Calculated properties

crystal  case  functional  remark  result
an isolated pair of neutral Ba atoms  lowest electronic state found, relative to the separate atoms  scalar-relativistic CCSD(T)  not checked against measurements  interatomic potential at 1.6 Å 52.05 eV; interatomic potential at 1.8 Å 27.80 eV; interatomic potential at 2 Å 14.81 eV; interatomic potential at 2.2 Å 7.892 eV; interatomic potential at 2.4 Å 4.286 eV; interatomic potential at 2.6 Å 2.475 eV
an isolated pair of neutral Zn atoms  lowest electronic state found, relative to the separate atoms  scalar-relativistic r2SCAN  not checked against measurements  interatomic potential at 1.2 Å 39.23 eV; interatomic potential at 1.3 Å 25.24 eV; interatomic potential at 1.4 Å 16.61 eV; interatomic potential at 1.5 Å 10.94 eV; interatomic potential at 1.6 Å 7.239 eV; interatomic potential at 1.8 Å 3.181 eV
two-atom system of uncharged F and Ne in free space  lowest-energy state found, with respect to the isolated atoms  scalar-relativistic CCSD(T)  not checked against measurements  interatomic potential at 0.3 Å 961.6 eV; interatomic potential at 0.35 Å 664.8 eV; interatomic potential at 0.4 Å 467.9 eV; interatomic potential at 0.45 Å 333.6 eV; interatomic potential at 0.5 Å 240.5 eV; interatomic potential at 0.6 Å 130.0 eV
two-atom system of uncharged H and O in free space  lowest-energy state found, with respect to the isolated atoms  scalar-relativistic LDA  not checked against measurements  interatomic potential at 0.6 Å 4.219 eV; interatomic potential at 0.7 Å -1.509 eV; interatomic potential at 0.8 Å -4.136 eV
two-atom system of uncharged Cd and Ba in free space  lowest-energy state found, with respect to the isolated atoms  scalar-relativistic CCSD(T)  not checked against measurements  interatomic potential at 1.8 Å 15.43 eV; interatomic potential at 2 Å 8.599 eV; interatomic potential at 2.2 Å 5.085 eV; interatomic potential at 2.4 Å 3.131 eV; interatomic potential at 2.6 Å 1.944 eV; interatomic potential at 2.8 Å 1.276 eV
two-atom system of uncharged B and Cs in free space  lowest-energy state found, with respect to the isolated atoms  scalar-relativistic MP2  not checked against measurements  interatomic potential at 1.2 Å 30.67 eV; interatomic potential at 1.3 Å 20.51 eV; interatomic potential at 1.4 Å 13.77 eV; interatomic potential at 1.5 Å 9.295 eV; interatomic potential at 1.6 Å 6.301 eV; interatomic potential at 1.8 Å 2.813 eV
Os + Os system (two neutral atoms in free space)  lowest-energy state found, with respect to the isolated atoms  scalar-relativistic CCSD(T)  not checked against measurements; lacks spin-orbit coupling, which matters here  interatomic potential at 1.1 Å 176.5 eV; interatomic potential at 1.2 Å 105.8 eV; interatomic potential at 1.3 Å 62.37 eV; interatomic potential at 1.4 Å 35.42 eV; interatomic potential at 1.5 Å 18.93 eV; interatomic potential at 1.6 Å 8.953 eV
two-atom system of uncharged Rb and Y in free space  lowest-energy state found, with respect to the isolated atoms  scalar-relativistic Hartree-Fock  not checked against measurements  interatomic potential at 0.7 Å 725.2 eV; interatomic potential at 0.8 Å 462.9 eV; interatomic potential at 0.9 Å 308.4 eV; interatomic potential at 1 Å 210.2 eV; interatomic potential at 1.1 Å 145.8 eV; interatomic potential at 1.2 Å 102.0 eV
two-atom system of uncharged Al and La in free space  lowest-energy state found, with respect to the isolated atoms  scalar-relativistic PBE0  not checked against measurements  interatomic potential at 0.6 Å 777.3 eV; interatomic potential at 0.7 Å 468.3 eV; interatomic potential at 0.8 Å 292.5 eV; interatomic potential at 0.9 Å 193.3 eV; interatomic potential at 1 Å 134.6 eV; interatomic potential at 1.1 Å 96.05 eV
two-atom system of uncharged He and Be in free space  lowest-energy state found, with respect to the isolated atoms  scalar-relativistic PBE0  not checked against measurements  interatomic potential at 1.2 Å 2.588 eV; interatomic potential at 1.3 Å 2.090 eV; interatomic potential at 1.4 Å 1.718 eV; interatomic potential at 1.5 Å 1.420 eV; interatomic potential at 1.6 Å 1.171 eV; interatomic potential at 1.8 Å 0.779 eV
an isolated pair of neutral Ne and In atoms  lowest electronic state found, relative to the separate atoms  scalar-relativistic ωB97M-V  not checked against measurements  interatomic potential at 3 Å 0.018 eV
two-atom system of uncharged H and Re in free space  lowest-energy state found, with respect to the isolated atoms  scalar-relativistic ωB97M-V  not checked against measurements; lacks spin-orbit coupling, which matters here  interatomic potential at 1 Å 7.525 eV; interatomic potential at 1.1 Å 3.443 eV; interatomic potential at 1.2 Å 0.890 eV; interatomic potential at 1.3 Å -0.665 eV; interatomic potential at 1.4 Å -1.556 eV
two-atom system of uncharged Zr and Nb in free space  lowest-energy state found, with respect to the isolated atoms  scalar-relativistic Hartree-Fock  not checked against measurements  interatomic potential at 1.3 Å 49.44 eV; interatomic potential at 1.4 Å 31.08 eV; interatomic potential at 1.5 Å 19.45 eV; interatomic potential at 1.6 Å 11.82 eV; interatomic potential at 1.8 Å 4.462 eV; interatomic potential at 2 Å 2.026 eV
two-atom system of uncharged Rh and Xe in free space  lowest-energy state found, with respect to the isolated atoms  scalar-relativistic CCSD(T)  not checked against measurements  interatomic potential at 0.8 Å 679.2 eV; interatomic potential at 0.9 Å 432.7 eV; interatomic potential at 1 Å 278.7 eV; interatomic potential at 1.1 Å 178.4 eV; interatomic potential at 1.2 Å 114.8 eV; interatomic potential at 1.3 Å 74.60 eV
two-atom system of uncharged V and Kr in free space  lowest-energy state found, with respect to the isolated atoms  scalar-relativistic CCSD(T)  not checked against measurements; less sure, as one determinant describes the pair poorly  interatomic potential at 1.5 Å 18.19 eV
two-atom system of uncharged Fe and Ni in free space  lowest-energy state found, with respect to the isolated atoms  scalar-relativistic MP2  not checked against measurements  interatomic potential at 0.25 Å 7819.0 eV; interatomic potential at 0.3 Å 5050.6 eV; interatomic potential at 0.35 Å 3442.9 eV; interatomic potential at 0.4 Å 2425.6 eV; interatomic potential at 0.45 Å 1662.7 eV; interatomic potential at 0.6 Å 593.2 eV